First-principles data

At the MACE-MPA-0 (machine-learned potential) level, orthorhombic PdTi martensite shows a formation enthalpy of -0.55 eV per atom.

At the LDA level, BiGaTeSe (Cm) shows a formation enthalpy of -0.24 eV per atom.

At the SevenNet-0 (machine-learned potential) level, intermetallic Ti4PtAg (Cmmm) shows a formation enthalpy of -0.40 eV per atom.

At the PBEsol level, intermetallic IrCuAl2 (Cmme) shows a formation enthalpy of -0.66 eV per atom.

At the r²SCAN level, ordered Hf0.75Ti0.25C (I4/mmm) shows a formation enthalpy of -1.07 eV per atom.

According to SevenNet-l3i5 (machine-learned potential), Be3HgS2Te2 (P3m1) (remark: doubtful: it relaxed to a cell whose proportions differ from the given one's by over 8%) has a formation enthalpy of -0.49 eV per atom.

According to optB86b-vdW, LuNbO4 (lutetium niobium oxide) (Cmcm) (remark: doubtful: it includes the strain energy of another functional's geometry) has a formation enthalpy of -3.21 eV per atom.

At the OFR2 level, intermetallic LaMg6Al2 (P4/mmm) shows a formation enthalpy of -0.16 eV per atom.

At the rVV10 level, InGeTe3 (P-31m) shows a formation enthalpy of -0.07 eV per atom.

According to PBEsol, intermetallic Sc2HfCu2 (P-3m1) has a formation enthalpy of -0.01 eV per atom.

At the SevenNet-0 (machine-learned potential) level, intermetallic IrAg3 (Pm-3m) shows a formation enthalpy of 0.39 eV per atom.

At the r2SCAN+SOC level, Na2AgTlBr6 (sodium silver thallium bromide) (R3) shows a formation enthalpy of -1.15 eV per atom.

According to r²SCAN, ZrNbSi2 (zirconium niobium silicide) (P2_1/m) has a formation enthalpy of -0.78 eV per atom.

At the SCAN level, SrTaIr (P4/nmm) shows a formation enthalpy of -0.52 eV per atom.

At the r²SCAN level, Al3PAsSb (Cm) shows a formation enthalpy of -0.51 eV per atom.

At the MS-PBEl level, Mg2HfZrN4 (magnesium hafnium zirconium nitride) (P2/m) shows a formation enthalpy of -1.38 eV per atom.